Simulation summary

HSE06 hybrid DFT run on HfTaW2Si2 (Fmm2) finished: calculated energy gap = 0.0 eV
r2SCAN meta-GGA run on Y3Sc4InN8 (Cm), neutral Sc vacancy (site 1 of 4), 32-atom cell, from the pure elements finished: E_f = 9.9 eV
optB88-vdW run on TiNb2Cu (P4mm), (110) face, film 4.6 angstroms in thickness (remark: doubtful: it includes the strain energy of another functional's geometry) finished: surface energy per unit area = 2.2 J/m^2
HSE06 hybrid DFT run on YCuS2 (Pnma), (100) face, film 6.6 angstroms in thickness finished: mean nearest-neighbour distance = 2.378 Å, geometric slab thickness excluding atomic radii = 5.550 Å, minimum interatomic distance = 2.294 Å
DFT (PBEsol) run on PtSi (platinum silicide), slab model of the (110) surface, approximately 8 Å thick, with Al on the outermost Si sites finished: D(E) averaged from about 0.2 eV below to about 0.2 eV above EF = 0.374 states/eV per atom
HSE06 hybrid DFT run on SrCdH4F8 (F222) finished: onset energy of strong light absorption (abs. coeff. 10/μm) = 8.843 eV, reflectivity R(λ = 589 nm) = 2.397 %, refractive index at 589 nm = 1.366, Im(ñ) at 589 nm = 0.000, refractive index at 193 nm = 1.431, Im(ñ) at 193 nm = 0.000
r2SCAN+SOC run on Ir3PtAl4 (P4/mmm), (110) face, film 4.1 angstroms in thickness finished: D(E) averaged from about 0.2 eV below to about 0.2 eV above EF = 0.556 states/eV per atom
DFT-LDA run on Sc6As4TeS (C2/m) finished: formation energy per atom = -1.6 eV atom⁻¹
r2SCAN meta-GGA run on AgZnBi (C2/m), neutral Ag-on-Bi antisite, 24-atom cell finished: D(E) averaged from about 0.4 eV below to about 0.4 eV above EF = 0.300 states/eV per atom
r2SCAN meta-GGA run on SrAgCu2 (R3m), (11-20) face, film 4.3 angstroms in thickness finished: D(E) averaged from about 0.2 eV below to about 0.2 eV above EF = 0.380 states/eV per atom
HSE06 hybrid DFT run on GaAl7P3As5 (Pm), substitutional Ge on the Al site (site 6 of 7), 1 of 14 replaced (remark: doubtful: it includes the strain energy of another functional's geometry) finished: substitutional energy = 2.3 eV
AM05 run on YScSe2 (R-3m), Te substituting for Se, 1 in 14 (remark: doubtful: it includes the strain energy of another functional's geometry) finished: substitutional energy = 1.1 eV